DFT results

At the r²SCAN level, an extra Fe atom in organosilicate glass (SiCOH) whose bridges are one-quarter CH₂ (q = +1, ensemble mean over amorphous models, lowest-energy site in each) (remark: the glass is a bond-switching model) shows a Bader charge on the Fe atom of 0.83 e and a total spin magnetic moment of 3 μB. At the r²SCAN level, the (Ge_Si + Cᵢ) complex in diamond cubic Si (total spin moment of 1 μB in the +1 charge state and 0 μB in the 0 charge state) shows a configuration-coordinate difference ΔQ between the q = +1 and q = 0 equilibrium geometries of 0.82 amu^½ Å and a largest atom displacement on changing charge state, +1/0 of 0.07 Å. According to ωB97M-V/C-PCM//B3LYP-D4, aqueous-phase Si–Si bond scission in the SiH₂F-SiH₃ cluster model of Si through acid hydrolysis by H₃O⁺ (explicit solvation by 3 further H2O, 1 mol dm⁻³ etchant, direct mechanism involving no adduct, as an alternative to the lowest route found) (remark: this method missed its lab check; probably too high, as the hydronium must stay beside the bond) has an activation free energy at 25 °C (largest rise from the reactants or any earlier minimum) of 185.3 kJ/mol. At the PBE0-D3(BJ)//ωB97X-D3(BJ) level, the gas-phase dissociative ionization e⁻ + Ge(hmds)(OH) → Ge(OH)⁺ + hmds + 2 e⁻ (hmds: bis(trimethylsilyl)amido) (remark: not checked against measurements) shows a reaction threshold energy from thermochemistry at 0 K of 10.72 eV.